Simulation summary

F₆LiLuRb₂ (Fm3̄m)
functional: DFT-HSE06
formation energy: -3.44 eV/atom

Pa₃Re₃Th₄ (P6₃mc)
functional: DFT-r2SCAN
density: 14.02 g/cm³
energy above competing phases: 50 meV/atom
cohesive energy: 6.59 eV/atom
states at Fermi level: 1.10 per eV per atom

AlFe₂Ti (Fm3̄m)
functional: DFT-r2SCAN
largest atomic moment: 1.88 μB
magnetisation: 0.27 T
size of the spin polarisation at Fermi level: 67 %
lead of parallel spins over the best other order: 64 meV per magnetic atom
measured: AlFe2Ti (phase not stated): saturation moment per atom 0.0275 μB (4.2 K)

Cs4K2Ni2O7 (C2/m)
functional: DFT-r2SCAN
formation energy: -1.23 eV/atom

IrKO₃ (Cmcm)
functional: DFT-r2SCAN
volume: 12.9 Å³/atom

Bi₂Br₂OsSb₂ (I4/m)
functional: DFT-PBE
volume: 35.3 Å³/atom

ClO₃Pb₂Sb (R3)
functional: HSE06+D3
volume: 21.8 Å³/atom

BP₂Rb₃ (C2/c)
functional: HSEsol
calculated least direct gap: 2.54 eV
density: 2.90 g/cm³
energy above competing phases: -73 meV/atom